DFT results

tetragonal Y2SnSe (I41/amd, No. 141) by r2SCAN+rVV10 -> B_0 68 GPa